Simulation summary

Q: What does HSE06 on r2SCAN geometries give for a Ga atom (bonded to 4 O; 3.77 Å from the defect) at an O vacancy (charge 0; the missing O was bonded to 1 In, 2 Ga and 1 Zn; nearest metals Ga at 1.5 Å, Zn at 1.7 Å, Ga at 2.3 Å, In at 2.3 Å and Ga at 3.5 Å) in amorphous In-Ga-Zn-O (In:Ga:Zn = 1:4:1) (remark: such values missed their lab check; a learned potential made the glass)?
A: The quadrupole coupling C_Q of ⁷¹Ga is -16.2 MHz.

Task: estimate the DFT (r2SCAN) result for a Ga atom (bonded to 4 O; 3.16 Å from the defect) at an O vacancy holding one H (charge +1; as H on metal; the missing O was bonded to 1 Ga and 2 Zn; nearest metals Ga at 1.7 Å, Zn at 1.9 Å, Zn at 2.1 Å, Ga at 3.2 Å and Zn at 3.2 Å) in amorphous ternary oxide containing gallium and zinc in a mole ratio of 1 to 5 (remark: such values missed their lab check; a learned potential made the glass; the sign means little, as η is near 1).
Answer: quadrupole coupling C_Q of ⁷¹Ga -8.7 MHz and field-gradient asymmetry η 0.96

Task: estimate the HSE06 on r2SCAN geometries result for a Ga atom (bonded to 4 O; to 5 O without the defect; 2.86 Å from the defect) at interstitial H (charge +1; as a hydroxyl; nearest metals Ga at 2.4 Å, Ga at 2.4 Å, Ga at 2.4 Å, Ga at 2.5 Å and Ga at 2.9 Å) in amorphous ternary oxide containing gallium and zinc in a mole ratio of 5 to 1 (remark: such values missed their lab check; a learned potential made the glass).
Answer: quadrupole coupling C_Q of ⁷¹Ga -7.5 MHz

Task: estimate the HSE06 on r2SCAN geometries result for a Ga atom (neighbours O at 1.79, 1.85, 1.86 and 1.96 Å; nearest metal Ga at 2.90 Å; 1.8 Å from the defect) at an O vacancy (charge +2; the missing O was bonded to 3 Ga; nearest metals Ga at 1.8 Å, Ga at 2.0 Å, Ga at 2.3 Å, Ga at 2.5 Å and Ga at 3.2 Å) in amorphous ternary oxide containing indium and gallium in a mole ratio of 1 to 5 (remark: such values missed their lab check; a learned potential made the glass; includes a lasting rearrangement of the glass).
Answer: quadrupole coupling C_Q of ⁷¹Ga -25.5 MHz and field-gradient asymmetry η 0.63

Q: What does LAK on r2SCAN geometries give for a Ga atom (bonded to 4 O at 1.82 to 1.89 Å) (the 3rd highest in coupling of 4 such) in Ga2O3 in the amorphous phase (no defects, quench #8) (remark: such values missed their lab check; a learned potential made the glass; the sign means little, as η is near 1)?
A: The quadrupole coupling C_Q of ⁷¹Ga is 12.0 MHz.

Q: What does HSE06 on r2SCAN geometries give for a Ga atom (bonded to 5 O; 3.81 Å from the defect) at an O vacancy holding one H (charge -1; as H on metal; the missing O was bonded to 1 In, 1 Ga and 1 Zn; nearest metals Zn at 1.5 Å, Ga at 1.8 Å, In at 2.0 Å, Ga at 2.7 Å and Zn at 3.5 Å) in amorphous In-Ga-Zn oxide (In:Ga:Zn = 2:1:1) (remark: such values missed their lab check; a learned potential made the glass; the structure isn't a minimum in HSE06; it may ionize in a larger cell; metals trap two of the electrons, and in HSE06 such forms are almost never as stable as charge +1)?
A: The quadrupole coupling C_Q of ⁷¹Ga is -8.7 MHz.

Q: What does DFT (r2SCAN) give for a Ga atom (bonded to 4 O; 3.70 Å from the defect) at an O vacancy with one H 2.6 Å away (charge -1; as H on metal; the missing O was bonded to 1 Ga and 3 Zn; the metals nearest to the vacant site are Ga at 1.5 Å, Zn at 1.7 Å, Zn at 1.8 Å, Zn at 3.0 Å and Ga at 3.3 Å) in amorphous In-Ga-Zn-O (In:Ga:Zn = 1:3:2) (remark: such values missed their lab check; a learned potential made the glass; metals trap two of the electrons, and in HSE06 such forms are almost never as stable as charge +1)?
A: The quadrupole coupling C_Q of ⁷¹Ga is -17.9 MHz and the field-gradient asymmetry η is 0.81.

Task: estimate the LAK on r2SCAN geometries result for a Ga atom (bonded to 4 O at 1.83 to 1.85 Å) in amorphous ternary oxide containing gallium and zinc in a mole ratio of 1 to 2 (no defects, quench #7) (remark: such values missed their lab check; a learned potential made the glass).
Answer: quadrupole coupling C_Q of ⁷¹Ga 4.7 MHz

Q: What does DFT (r2SCAN) give for a Ga atom (bonded to 5 O; 3.66 Å from the defect) at an O vacancy holding one H (charge -1; as H on metal; the missing O was bonded to 2 In and 1 Zn; nearest metals In at 1.5 Å, In at 1.8 Å, Zn at 2.1 Å, Ga at 3.3 Å and Zn at 3.5 Å) in InGaZnO4 (amorphous, low density, 5.24 g/cm³) (remark: such values missed their lab check; a learned potential made the glass; it may ionize in a larger cell; metals trap two of the electrons, and in HSE06 such forms are almost never as stable as charge +1)?
A: The quadrupole coupling C_Q of ⁷¹Ga is 13.8 MHz and the field-gradient asymmetry η is 0.82.

Q: What does DFT (r2SCAN) give for a Ga atom (bonded to 4 O; 3.35 Å from the defect) at interstitial H (charge -1; as a hydroxyl; nearest metals Zn at 2.3 Å, Ga at 2.4 Å, Ga at 2.5 Å, Zn at 2.6 Å and Ga at 3.3 Å) in amorphous Ga-Zn oxide (Ga:Zn = 2:1) (remark: such values missed their lab check; a learned potential made the glass; it may ionize in a larger cell; metals trap two of the electrons)?
A: The quadrupole coupling C_Q of ⁷¹Ga is -14.4 MHz and the field-gradient asymmetry η is 0.34.

Task: estimate the LAK on r2SCAN geometries result for a Ga atom (bonded to 4 O; 3.77 Å from the defect) at an O vacancy holding one H (charge +1; as H on metal; the missing O was bonded to 2 In and 1 Ga; nearest metals Ga at 1.8 Å, In at 2.2 Å, In at 2.3 Å, In at 3.6 Å and Ga at 3.7 Å) in amorphous In-Ga-Zn-O (In:Ga:Zn = 3:2:1) (remark: such values missed their lab check; a learned potential made the glass).
Answer: quadrupole coupling C_Q of ⁷¹Ga 6.2 MHz

Q: What does r2SCAN with semicore states give for a Ga atom (bonded to 4 O at 1.80 to 1.92 Å) in amorphous Ga-Zn oxide (Ga:Zn = 1:1) (defect-free, quenched sample 6) (remark: such values missed their lab check; a learned potential made the glass)?
A: The quadrupole coupling C_Q of ⁷¹Ga is -15.4 MHz.

Q: What does LAK on r2SCAN geometries give for a Ga atom (bonded to 5 O at 1.83 to 2.14 Å) in amorphous In-Ga-Zn-O (In:Ga:Zn = 4:1:1) (no defects, quench #7) (remark: such values missed their lab check; a learned potential made the glass)?
A: The quadrupole coupling C_Q of ⁷¹Ga is -15.2 MHz.

Q: What does HSE06 on r2SCAN geometries give for a Ga atom (bonded to 4 O; 3.30 Å from the defect) at an O vacancy (charge +2; the missing O was bonded to 1 In, 1 Ga and 1 Zn; nearest metals In at 2.1 Å, Ga at 2.1 Å, Zn at 2.4 Å, In at 3.2 Å and Ga at 3.3 Å) in amorphous In-Ga-Zn-O (In:Ga:Zn = 3:1:1) (remark: such values missed their lab check; a learned potential made the glass)?
A: The quadrupole coupling C_Q of ⁷¹Ga is 15.1 MHz.

Task: estimate the HSE06 on r2SCAN geometries result for a Ga atom (bonded to 5 O; 3.77 Å from the defect) at an O vacancy holding two H (charge 0; as two H on metals; the missing O was bonded to 1 In, 2 Ga and 1 Zn; nearest metals Ga at 2.0 Å, Ga at 2.2 Å, In at 2.3 Å, Zn at 2.8 Å and Ga at 3.4 Å) in amorphous In-Ga-Zn-O (In:Ga:Zn = 2:3:1) (remark: such values missed their lab check; a learned potential made the glass).
Answer: quadrupole coupling C_Q of ⁷¹Ga 10.9 MHz

Task: estimate the LAK on r2SCAN geometries result for a Ga atom (bonded to 4 O; 3.89 Å from the defect) at an O vacancy (charge +2; the missing O was bonded to 1 In, 1 Ga and 2 Zn; nearest metals Ga at 2.5 Å, In at 2.6 Å, Zn at 2.6 Å, Zn at 3.4 Å and Ga at 3.5 Å) in amorphous In-Ga-Zn-O (In:Ga:Zn = 1:2:1) (remark: such values missed their lab check; a learned potential made the glass).
Answer: quadrupole coupling C_Q of ⁷¹Ga -18.1 MHz

Task: estimate the HSE06 on r2SCAN geometries result for a Ga atom (bonded to 4 O; 3.04 Å from the defect) at an O vacancy holding two H (charge +2; as one H on metal and a hydroxyl; the missing O was bonded to 1 In and 2 Ga; nearest metals Ga at 1.9 Å, In at 2.2 Å, Ga at 2.5 Å, Ga at 2.8 Å and Ga at 3.6 Å) in amorphous ternary oxide containing indium and gallium in a mole ratio of 1 to 2 (remark: such values missed their lab check; a learned potential made the glass).
Answer: quadrupole coupling C_Q of ⁷¹Ga -16.8 MHz

Task: estimate the DFT (r2SCAN) result for a Ga atom (with a share of the trapped electrons; neighbours O at 1.91, 1.93 and 1.94 Å; nearest metal Ga at 2.45 Å; 1.86 Å from the defect) at an O vacancy (charge 0; the missing O was bonded to 3 Ga; nearest metals Ga at 1.4 Å, Ga at 1.9 Å, Ga at 2.3 Å, In at 3.4 Å and Ga at 3.7 Å) in amorphous In-Ga oxide (In:Ga = 1:1) (remark: such values missed their lab check; a learned potential made the glass).
Answer: quadrupole coupling C_Q of ⁷¹Ga -22.9 MHz and field-gradient asymmetry η 0.53

Q: What does HSE06 on r2SCAN geometries give for a Ga atom (bonded to 4 O; 3.61 Å from the defect) at interstitial H (charge +1; as a hydroxyl; nearest metals Ga at 2.5 Å, Zn at 2.6 Å, In at 3.0 Å, Zn at 3.0 Å and Zn at 3.1 Å) in amorphous In-Ga-Zn oxide (In:Ga:Zn = 1:3:6) (remark: such values missed their lab check; a learned potential made the glass)?
A: The quadrupole coupling C_Q of ⁷¹Ga is 18.5 MHz.

Q: What does HSE06 on r2SCAN geometries give for a Ga atom (bonded to 4 O; 3.96 Å from the defect) at an O vacancy holding one H (charge -1; as H on metal; the missing O was bonded to 2 In and 2 Zn; nearest metals In at 2.0 Å, Zn at 2.0 Å, In at 2.1 Å, Zn at 2.3 Å and Ga at 3.4 Å) in amorphous In-Ga-Zn-O (In:Ga:Zn = 2:1:2) (remark: such values missed their lab check; a learned potential made the glass; it may ionize in a larger cell; metals trap two of the electrons, and in HSE06 such forms are almost never as stable as charge +1)?
A: The quadrupole coupling C_Q of ⁷¹Ga is -19.3 MHz.

Q: What does HSE06 on r2SCAN geometries give for a Ga atom (bonded to 5 O; 3.11 Å from the defect) at interstitial H (charge -1; as H on metal; nearest metals In at 1.8 Å, In at 1.8 Å, Ga at 3.0 Å, Ga at 3.1 Å and In at 3.3 Å) in amorphous ternary oxide containing indium and gallium in a mole ratio of 2 to 1 (remark: such values missed their lab check; a learned potential made the glass; usually not the lowest form at this charge)?
A: The quadrupole coupling C_Q of ⁷¹Ga is 25.6 MHz.